DFT results

DFT-PBEsol run on Sn₂GeSi (space group Cm, monoclinic), (010) surface, d_slab = 5.5 Å finished: surface energy σ = 0.42 J/m2
DFT-r2SCAN run on Mg (space group Fm-3m), (311) surface, 8.1 Å film finished: surface energy σ = 0.79 J/m2; vs experiment: Mg (P63/mmc): mean surface energy 0.79 J/m²
revTPSS run on BaZnOS (space group Cmcm), (100) surface, 3.9 Å film (remark: doubtful: it includes the strain energy of another functional's geometry) finished: surface energy σ = 0.49 J/m2
DFT (LDA) run on Al₂NP (space group P3m1, trigonal), (112̄0) surface, d_slab = 8.7 Å finished: surface energy σ = 0.50 J/m2
MACE-MPA-0 (machine-learned potential) run on MgZn₄S₅ (space group I4̄, tetragonal), (100) surface, d_slab = 8.6 Å finished: surface energy σ = 0.84 J/m2
DFT-PBEsol run on Sn₄GeSeTe₄ (space group R3m, rhombohedral), (112̄0) surface, d_slab = 4.3 Å finished: surface energy σ = 0.26 J/m2
MACE-MPA-0 (machine-learned potential) run on Fe2P-type Pt2Ge (space group P-62m), (10-10) surface, 17.6 Å film finished: surface energy σ = 1.25 J/m2
DFT-PBE run on cadmium metaarsenate (space group P3̄1m, trigonal), (112̄0) surface, d_slab = 4.9 Å (remark: doubtful: it includes the strain energy of another functional's geometry) finished: surface energy σ = 0.70 J/m2
MACE-MPA-0 (machine-learned potential) run on ferroelectric lithium tantalate (space group R3c, rhombohedral), (112̄0) surface, d_slab = 7.8 Å finished: surface energy σ = 1.22 J/m2
DFT (LDA) run on Ga4AlP5 (space group R3m), (11-20) surface, 3.8 Å film (remark: doubtful: it includes the strain energy of another functional's geometry) finished: surface energy σ = 0.86 J/m2
DFT-PBEsol run on IrPdSi₂ (space group Pmn2₁, orthorhombic), (100) surface, d_slab = 5.2 Å finished: surface energy σ = 2.02 J/m2
PBE+SOC run on trigonal tellurium, (0001) surface, d_slab = 17.9 Å (remark: doubtful: it includes the strain energy of another functional's geometry) finished: surface energy σ = 0.43 J/m2
DFT-r2SCAN run on TiSe (space group Pnma), (001) surface, 9.3 Å film (remark: doubtful: it includes the strain energy of another functional's geometry) finished: surface energy σ = 1.29 J/m2
PBE+rVV10L run on NaCl-type barium selenide, (001) surface, d_slab = 16.4 Å (remark: doubtful: it includes the strain energy of another functional's geometry) finished: surface energy σ = 0.38 J/m2
PET-OMAD-S (machine-learned potential) run on Ga2AlP3 (space group Imm2), (100) surface, 5.8 Å film finished: surface energy σ = 0.97 J/m2
DFT-PBEsol run on TiIrO₄ (space group Cmmm, orthorhombic), (010) surface, d_slab = 9.7 Å finished: surface energy σ = 1.01 J/m2
DFT-r2SCAN run on HZO (space group Pc, monoclinic), (010) surface, d_slab = 15.7 Å finished: surface energy σ = 1.53 J/m2
PET-OMat-S (machine-learned potential) run on PbSnSSe (space group R3m, rhombohedral), (112̄0) surface, d_slab = 6.3 Å finished: surface energy σ = 0.38 J/m2
DFT (LDA) run on In3GaTe4 (space group I-42m), (100) surface, 16.4 Å film finished: surface energy σ = 0.28 J/m2
DFT-PBEsol run on TiVO₄ (space group P4̄2₁m, tetragonal), (100) surface, d_slab = 4.6 Å finished: surface energy σ = 0.82 J/m2
DFT (LDA) run on NbMn (space group Cmmm, orthorhombic), (010) surface, d_slab = 13.4 Å (remark: doubtful: it includes the strain energy of another functional's geometry) finished: surface energy σ = 2.55 J/m2
PET-MAD-S 1.6 (machine-learned potential) run on AlHfN₂F (space group P6̄m2, hexagonal), (112̄0) surface, d_slab = 6.6 Å finished: surface energy σ = 1.27 J/m2
DFT-r2SCAN run on alpha-aluminum oxide (space group R3̄c, rhombohedral), (0001) surface, d_slab = 8.7 Å (remark: doubtful: it includes the strain energy of another functional's geometry) finished: surface energy σ = 1.80 J/m2; vs experiment: Al2O3 (R-3c): mean surface energy 1 J/m² (from equilibrium with liquid nickel, sessile drop)
DFT-PBE run on FeNiZnSn (space group P4mm, tetragonal), (110) surface, d_slab = 4.3 Å finished: surface energy σ = 0.69 J/m2
DFT-PBEsol run on TaMoN₂ (space group P3̄m1, trigonal), (101̄0) surface, d_slab = 5.0 Å finished: surface energy σ = 2.19 J/m2
PET-OMAD-S (machine-learned potential) run on IrPtGeSi (space group Pmc2₁, orthorhombic), (010) surface, d_slab = 12.2 Å finished: surface energy σ = 2.07 J/m2
r2SCAN+rVV10 run on alpha-quartz silicon dioxide, (0001) surface, d_slab = 5.5 Å (remark: doubtful: it includes the strain energy of another functional's geometry) finished: surface energy σ = 2.58 J/m2; vs experiment: SiO2 (quartz, P3121): mean surface energy 0.78 J/m² (powder)
TPSS run on Li₂Sr₂CTe (space group Pmn2₁, orthorhombic), (100) surface, d_slab = 8.2 Å (remark: doubtful: it includes the strain energy of another functional's geometry) finished: surface energy σ = 0.39 J/m2
DFT (LDA) run on ThSiO4 (space group I41/amd), (110) surface, 7.6 Å film (remark: doubtful: it includes the strain energy of another functional's geometry) finished: surface energy σ = 1.36 J/m2
DFT-PBE run on ZrSiC₂ (space group P6₃mc, hexagonal), (101̄0) surface, d_slab = 8.6 Å (remark: doubtful: it includes the strain energy of another functional's geometry) finished: surface energy σ = 1.27 J/m2
DFT-r2SCAN run on hcp gold (space group P6₃/mmc, hexagonal), (101̄0) surface, d_slab = 20.2 Å (remark: doubtful: it includes the strain energy of another functional's geometry) finished: surface energy σ = 0.86 J/m2; vs experiment: Au (fcc, Fm-3m): mean surface energy 1.4 J/m²
revPBE+D3(BJ) run on InGaN₂ (space group P3m1, trigonal), (112̄0) surface, d_slab = 10.1 Å (remark: doubtful: it includes the strain energy of another functional's geometry) finished: surface energy σ = 1.66 J/m2